First-principles data

Crystal & Symmetry & Case & Theory & Remark & Result \\
\hline
tetragonal intermetallic TaNbRu₆ & I4/mmm, No. 139 & neutral Nb vacancy (VNb), 32 atoms/cell & MS0 & - & electronic density of states near the Fermi level (within about 0.4 eV) 1.118 states/eV per atom \\
rhombohedral Sn₂Si₄CGe₅ & R3, No. 146 & neutral interstitial O (Oᵢ), 24 atoms/cell & GGA-PBEsol & - & electronic density of states near the Fermi level (within about 0.4 eV) 0.141 states/eV per atom \\
tetragonal CsAuH₃ (cesium gold hydride) & I4/mmm, No. 139 & (1 0 0) slab, thickness t = 12.5 Å & GGA-PBEsol & - & calculated band gap Eg 2.61 eV \\
hexagonal intermetallic Co₂Pd & P6̄2m, No. 189 & (101̄0) slab, thickness t = 15.5 Å & HSEsol & doubtful: the cells may be in different spin or electronic states, so their differences needn't come from the stated change & net magnetic moment μ 1.45 μB/atom \\
TiSi & Cmmm & (010) surface, 10.3 Å film & r²SCAN & - & surface energy 1.21 J/m² \\
FeSi-type AlPt & - & Ge substitutional on Al (GeAl), 1/16 substitution & OFR2 & doubtful: it includes the strain energy of another functional's geometry & substitution energy 1.54 eV \\
orthorhombic CdHgS₂ (cadmium mercury sulfide) & Pmc2₁, No. 26 & Te substitutional on S (TeS) (site 2 of 2), 1/16 substitution & r²SCAN & - & length of lattice vector a 4.210 Å; lattice parameter b 7.268 Å; cell parameter along the c axis 6.859 Å; average distance from the impurity site to the 4 nearest atoms 2.786 Å; per-atom volume change ΔV/V0 2.010 % \\
tetragonal Sr₂Pt₄Ga₃Sb (strontium platinum gallium antimonide) & P4̄m2, No. 115 & neutral Sb-on-Ga antisite defect (SbGa) (4-fold site), 30 atoms/cell & GGA-PBEsol & - & electronic density of states near the Fermi level (within about 0.4 eV) 0.417 states/eV per atom \\
orthorhombic BaScAuS₃ (barium scandium gold sulfide) & Cmcm, No. 63 & (1 1 0) slab, thickness t = 7.6 Å & HISS & - & calculated smallest valence-to-conduction band gap at the same k-point 3.135 eV \\
tetragonal zircon VBiO₄ & - & Si substitutional on Bi (Si(Bi)), 1/6 substitution & GGA-PBEsol & - & total spin moment ms of the cell 1 μB; highest spin magnetic moment among all atomic sites 0.831 μB \\
Ru2Si & Pnma & - & r²SCAN & - & average volume per atom 13.0 Å^3/atom \\
BaAgCuSb₂ (barium silver copper antimonide) & - & (100)-cut slab, ~7 Å thick, indexed on the ordered crystal's axes & HSE & - & calculated band gap Eg 0.00 eV \\
VPdTe₄ (vanadium palladium telluride) & - & Bi substitutional on vanadium (Bi(V)) in a sheet, 1/6 substitution & HSE & doubtful & work function Φ 4.92 eV \\
rhombohedral Pb₄SSeTe₂ & R3̄m, No. 166 & neutral Se vacancy (VSe), supercell size: 32 atoms, reference: pure elements & MS-B86bl & doubtful: it includes the strain energy of another functional's geometry & defect formation energy 2.16 eV \\
monoclinic intermetallic Ba₃AuAg₃ & C2/m, No. 12 & (1 0 0) slab, thickness t = 11.2 Å & GGA-PBEsol & - & electronic density of states near the Fermi level (within about 0.2 eV) 0.619 states/eV per atom \\
TaW3N4 & P-6m2 & (11-20) surface, 7.2 Å film & HSE & - & electronic density of states near the Fermi level (within about 0.2 eV) 0.291 states/eV per atom \\